Simulation summary

According to PET-OMAD-S (machine-learned potential), Ag2CuSb in P3m1 (at 2.5 GPa) has an average volume per atom of 17.5 Å³/atom.